First-principles data

According to PBEsol, the (110) surface of CuSn4 (Ccce) (11.1 Å film) has a nearest-neighbor distance averaged over all atoms of 2.655 angstrom, an extent of the slab's atomic coordinates along the surface normal of 10.04 angstrom and a minimum distance between any two atoms of 2.627 angstrom.

According to PBEsol, the Mg1 N2 Sn1(11-20) surface (#160) (5.1 Å thick film) has a nearest-neighbor distance averaged over all atoms of 1.999 angstrom, an extent of the slab's atomic coordinates along the surface normal of 3.535 angstrom and a minimum distance between any two atoms of 1.946 angstrom.

At the PBEsol level, the (110) surface of OsRuB4 (Pmm2) (4.9 Å film) shows a nearest-neighbor distance averaged over all atoms of 1.866 angstrom, an extent of the slab's atomic coordinates along the surface normal of 3.130 angstrom and a minimum distance between any two atoms of 1.732 angstrom.

According to PBEsol, the (010) surface of In3GaN4 (Cm) (3.4 Å film) has a nearest-neighbor distance averaged over all atoms of 1.945 angstrom, an extent of the slab's atomic coordinates along the surface normal of 2.773 angstrom and a minimum distance between any two atoms of 1.830 angstrom.

At the PBE level, the C2 Ta1 Zr1(110) surface (#123) (9.2 Å thick film) shows a nearest-neighbor distance averaged over all atoms of 2.214 angstrom, an extent of the slab's atomic coordinates along the surface normal of 6.950 angstrom and a minimum distance between any two atoms of 2.075 angstrom.

At the PBEsol level, the Ge1 Ni1 Pt1 Si1(100) surface (#31) (7.0 Å thick film) shows a nearest-neighbor distance averaged over all atoms of 2.326 angstrom, an extent of the slab's atomic coordinates along the surface normal of 5.595 angstrom and a minimum distance between any two atoms of 2.217 angstrom.

At the LDA level, the rocksalt ScSb(110) surface (10.2 Å thick film) shows a nearest-neighbor distance averaged over all atoms of 2.830 angstrom, an extent of the slab's atomic coordinates along the surface normal of 8.543 angstrom and a minimum distance between any two atoms of 2.762 angstrom.

At the PBE level, the (010) surface of W2MoGe3Si3 (Cm) (7.0 Å film) shows a nearest-neighbor distance averaged over all atoms of 2.563 angstrom, an extent of the slab's atomic coordinates along the surface normal of 5.198 angstrom and a minimum distance between any two atoms of 2.501 angstrom.

According to PBE, the (11-20) surface of Al4P3As (R3m) (3.9 Å film) has a nearest-neighbor distance averaged over all atoms of 2.320 angstrom, an extent of the slab's atomic coordinates along the surface normal of 2.630 angstrom and a minimum distance between any two atoms of 2.300 angstrom.

According to PBEsol, a (10-10)-oriented slab of Ge1 Mn1 Pd1 (roughly 10 Å in thickness, outermost Pd sites occupied by Ni) has a nearest-neighbor distance averaged over all atoms of 2.462 angstrom, a thickness excluding van der Waals radii of 8.297 angstrom and a minimum distance d_min from a substitution site to any atom in the rest of the slab of 2.293 angstrom.

At the r²SCAN level, the P2 Pd2 Sr1(100) surface (#139) (6.3 Å thick film) shows a nearest-neighbor distance averaged over all atoms of 2.479 angstrom, an extent of the slab's atomic coordinates along the surface normal of 4.421 angstrom and a minimum distance between any two atoms of 2.181 angstrom.

According to PBE, a (001)-oriented slab of W (roughly 14 Å in thickness, outermost W sites occupied by Mo) has a nearest-neighbor distance averaged over all atoms of 2.704 angstrom, a thickness excluding van der Waals radii of 12.38 angstrom and a minimum distance d_min from a substitution site to any atom in the rest of the slab of 2.650 angstrom.

At the PBEsol level, the hexagonal GeO2(0001) surface (5.7 Å thick film) shows a nearest-neighbor distance averaged over all atoms of 1.721 angstrom, an extent of the slab's atomic coordinates along the surface normal of 4.816 angstrom and a minimum distance between any two atoms of 1.656 angstrom.

At the PBE+D3(BJ) level, a two-dimensional (2D) nanosheet of S1 Se1 W1 (#156) (number of layers: 1) shows a nearest-neighbor distance averaged over all atoms of 2.456 angstrom, a thickness excluding van der Waals radii of 3.264 angstrom and a cell length a of 3.222 angstrom.

At the PBEsol level, the C1 Ta1(10-10) surface (#186) (5.9 Å thick film) shows a nearest-neighbor distance averaged over all atoms of 2.021 angstrom, an extent of the slab's atomic coordinates along the surface normal of 4.798 angstrom and a minimum distance between any two atoms of 1.941 angstrom.

At the PBE level, the Al1 As2 Bi2 Ga3(010) surface (#8) (4.3 Å thick film) shows a nearest-neighbor distance averaged over all atoms of 2.528 angstrom, an extent of the slab's atomic coordinates along the surface normal of 3.260 angstrom and a minimum distance between any two atoms of 2.447 angstrom.

According to LDA, the Ag1 Mg1(10-10) surface (#166) (4.3 Å thick film) has a nearest-neighbor distance averaged over all atoms of 2.741 angstrom, an extent of the slab's atomic coordinates along the surface normal of 3.080 angstrom and a minimum distance between any two atoms of 2.733 angstrom.

At the PBE level, the Al1 Li1 O2(001) surface (#92) (7.9 Å thick film) shows a nearest-neighbor distance averaged over all atoms of 1.768 angstrom, an extent of the slab's atomic coordinates along the surface normal of 6.447 angstrom and a minimum distance between any two atoms of 1.676 angstrom.

At the PBEsol level, a two-dimensional (2D) nanosheet of H1 Si4 (Cl substitution at the outermost H sites) shows a nearest-neighbor distance averaged over all atoms of 2.235 angstrom, a thickness excluding van der Waals radii of 14.29 angstrom and a minimum distance d_min from a substitution site to any atom in the rest of the slab of 2.063 angstrom.

According to PBEsol, a (100)-oriented slab of ordered W0.5Mo0.5Si2 (~8 Å thick ({001} of the parent tetragonal lattice), outermost Si replaced by As) has a nearest-neighbor distance averaged over all atoms of 2.609 angstrom, a thickness excluding van der Waals radii of 6.768 angstrom and a minimum distance d_min from a substitution site to any atom in the rest of the slab of 2.671 angstrom.

At the PBEsol level, the P1 Ta1(110) surface (#109) (4.7 Å thick film) shows a nearest-neighbor distance averaged over all atoms of 2.481 angstrom, an extent of the slab's atomic coordinates along the surface normal of 3.822 angstrom and a minimum distance between any two atoms of 2.448 angstrom.

According to PBEsol, the (11-20) surface of InGaTe2 (R-3m) (4.2 Å film) has a nearest-neighbor distance averaged over all atoms of 2.791 angstrom, an extent of the slab's atomic coordinates along the surface normal of 2.628 angstrom and a minimum distance between any two atoms of 2.668 angstrom.

According to PBEsol, the (100) surface of MoP2 (Cmc21) (9.4 Å film) has a nearest-neighbor distance averaged over all atoms of 2.261 angstrom, an extent of the slab's atomic coordinates along the surface normal of 8.058 angstrom and a minimum distance between any two atoms of 2.174 angstrom.

At the PBEsol level, the Au1 Cu2 Sn3(110) surface (#12) (8.2 Å thick film) shows a nearest-neighbor distance averaged over all atoms of 2.600 angstrom, an extent of the slab's atomic coordinates along the surface normal of 7.341 angstrom and a minimum distance between any two atoms of 2.479 angstrom.

According to PBEsol, the Cu2 Ge2 Sr1(100) surface (#139) (6.3 Å thick film) has a nearest-neighbor distance averaged over all atoms of 2.562 angstrom, an extent of the slab's atomic coordinates along the surface normal of 4.530 angstrom and a minimum distance between any two atoms of 2.381 angstrom.

At the PBEsol level, a (10-10)-oriented slab of Cu1 Sc1 Si1 (~11 Å thick, indexed on the ordered crystal's axes, outermost Sc replaced by Cd) shows a nearest-neighbor distance averaged over all atoms of 2.520 angstrom, a thickness excluding van der Waals radii of 9.920 angstrom and a minimum distance d_min from a substitution site to any atom in the rest of the slab of 2.632 angstrom.

At the PBEsol level, the (010) surface of SnPb2S3 (Immm) (8.8 Å film) shows a nearest-neighbor distance averaged over all atoms of 2.824 angstrom, an extent of the slab's atomic coordinates along the surface normal of 5.697 angstrom and a minimum distance between any two atoms of 2.782 angstrom.

At the PBEsol level, the (110) surface of Sc3In2N5 (I4/mmm) (9.1 Å film) shows a nearest-neighbor distance averaged over all atoms of 2.205 angstrom, an extent of the slab's atomic coordinates along the surface normal of 6.936 angstrom and a minimum distance between any two atoms of 2.146 angstrom.

According to PBEsol, the (11-20) surface of PdNi (R-3m) (4.0 Å film) has a nearest-neighbor distance averaged over all atoms of 2.465 angstrom, an extent of the slab's atomic coordinates along the surface normal of 2.674 angstrom and a minimum distance between any two atoms of 2.270 angstrom.

According to PBEsol, a (110)-oriented slab of Fe1 Pt1 (roughly 8 Å in thickness, outermost Fe sites occupied by Co) has a nearest-neighbor distance averaged over all atoms of 2.535 angstrom, a thickness excluding van der Waals radii of 5.572 angstrom and a minimum distance d_min from a substitution site to any atom in the rest of the slab of 2.515 angstrom.

At the PBEsol level, the Cu1 Fe1(11-20) surface (#166) (8.7 Å thick film) shows a nearest-neighbor distance averaged over all atoms of 2.423 angstrom, an extent of the slab's atomic coordinates along the surface normal of 7.361 angstrom and a minimum distance between any two atoms of 2.372 angstrom.

According to PBE+D3(BJ), a sheet of NbMoS4 (Cm) (2 layers) has a nearest-neighbor distance averaged over all atoms of 2.417 angstrom, a thickness excluding van der Waals radii of 9.030 angstrom and an average interlayer spacing of 5.886 angstrom.